1. InGaZnO₄ (amorphous, quench rate = 3 K/ps), O atom (bonded to 2 Ga and 1 Zn at 1.82 to 1.95 Å), defect-free, quenched sample 7: HSE06 on r2SCAN geometries (remark: such values missed their lab check; a learned potential made the glass) ¹⁷O quadrupolar coupling constant C_Q 4.98 MHz